Simulation summary

| formula | space group | case | theory | minimum optical phonon frequency ω$_{min}$ at the Γ point (imaginary modes negative) [1/cm] |
|---|---|---|---|---|
| VWRhPt | Pmmm | - | HSE12 | 117.1 |
| NaLiBe$_{2}$Sb$_{2}$ | P-3m1 | under uniaxial strain of +3.6% in the [11-20] direction, other dimensions fixed | PET-OMAD-S (machine-learned potential) | 47.38 |